DD-RSH-CAM predicts that N substituting for Te in Bi1 Sb1 Te3 (space group P2/m, No. 10) (ordered alloy, 2n, first shell of 1 Sb plus 2 Bi averaging 3.04 Å) has a shortest N–Sb separation, defect charge -1 of 2.05 Å and a distance of the N atom from the lattice site, charge -1 of 0.99 Å.